First-principles data

TaN (P-62m), dissolved K, rich limits set by the pure elements or spontaneous vacancies, ignoring other compounds by RPBE on r2SCAN geometries (remark: the same calculation in r2SCAN missed its lab check; may not be converged with the cell's size; this route is in doubt) → equilibrium E<sub>a</sub> for Ta-vacancy-assisted diffusion from the ground-state site, Ta-rich 6.11 eV, N-rich equilibrium activation enthalpy of diffusion via V_Ta, with its most stable site as the zero of energy 4.14 eV
Mg on Hf's site near the interface of monoclinic HfO2(001) on amorphous SiO2, depth 1.2 Å into m-HfO<sub>2</sub> measured from interface 2, 7 O neighbours by TASK (remark: one site in one model; involves a charge at which the stack's own anions bond to each other; the same calculation in HSE06 missed its lab check) → +2/0 transition energy with respect to the valence-band top of monoclinic HfO<sub>2</sub> 0.58 eV, 0/-1 transition energy with respect to the valence-band top of monoclinic HfO<sub>2</sub> 0.50 eV
MgO (Fm-3m, cubic), Mg-site Os, charge +1, spin 1/2, about D4h symmetry, nucleus: Mg with 6 O at 2.07 to 2.13 Å, 3.02 Å from the atom with the most spin, mean of 4 alike by HSE06 (remark: the isotropic part lacks core polarization) → A<sub>iso</sub>(²⁵Mg) -1.36 MHz, b(²⁵Mg) = (A∥ − a)/2 -0.18 MHz
otherwise H-passivated Ge(001)-2×1 surface, reaction SiHCl3(g) → SiHCl2* + Cl* (dissociative adsorption; SiHCl2 goes to the Ge atom and Cl to the B atom) at the two atoms of one dimer (bare Ge and bare B), 2.56 nm² supercell by HSE06-D3(BJ)//r2SCAN+rVV10 (remark: r2SCAN+rVV10 missed its lab check on barriers) → activation barrier relative to the adsorbed state 0.43 eV, transition-state energy relative to the separated reactants -0.13 eV, E<sub>a</sub>,overall (largest energy increase from any state to a later one) 0.43 eV
fluorine interstitial defect in amorphous In-Ga-Zn oxide of metal composition In:Ga:Zn = 3:2:1, site where it relaxes to a fluoride ion in the -1 charge state, F coordinated to two Zn (2.06, 2.16 Å) and one In (2.58 Å), Fermi level at the CBM, referenced to ½F<sub>2</sub> by HSE06 (relaxed in HSE06) (remark: a learned potential made the glass; not checked against measurements; one site in one model; includes a lasting rearrangement of the glass) → E^f (q = -1) -3.37 eV
aqueous cleavage of the Ge-O bond of Ge(GeH3)(OH)2-OGeH3 (a cluster model of germanium's native oxide) by acid hydrolysis with H3O⁺, extra explicit waters: 3, etchant: 1 M, mechanism: associative by PBE0-D3(BJ)/SMD//B3LYP-D4 (remark: this method missed its lab check; probably too high, as the hydronium must stay beside the bond) → effective activation Gibbs energy at 25 °C (maximum rise above the lowest preceding minimum, reactants included) 43.6 kJ/mol, lg(k/s⁻¹) per bond from Eyring theory at 25 °C and c(etchant) = 1 mol/L 5.2
amorphous Ga-Zn-O with Ga:Zn = 1:1, O atom (bonded to 1 Ga and 3 Zn; 2.93 Å from the defect) at interstitial H (charge -1; as H on metal; nearest metals Zn at 1.6 Å, Ga at 1.8 Å, Zn at 2.4 Å, Ga at 3.0 Å and Zn at 3.1 Å) by HSE06 on r2SCAN geometries (remark: such values missed their lab check; a learned potential made the glass; usually not the lowest form at this charge) → C_Q (e²qQ/h) of ¹⁷O -2.87 MHz
silicon (100) surface in the 2×1 reconstruction with one hydrogen atom at each end of every dimer, etch step (*Si)2(*SiH)SiF + HF(g) + H2O(g) → (*Si)(*SiH)SiF2 + *SiH + H2O(g) (HF breaking the Si-Si back bond, with H2O as the proton's relay; doped with As; As in place of a subsurface Si, two bonds from the site), cell area 1.18 nm² by HSE06-D3(BJ)//r2SCAN+rVV10 (remark: a state is metallic, and so sensitive to the k-mesh; for very heavy doping, and the dopant's effect is uncertain by about 0.1 eV; its electronic state is in doubt; its k-points omit Γ, so the gap may be too wide) → calculated thin-slab E<sub>gap</sub> incl. surface states after reaction and desorption of any volatile product 0.06 eV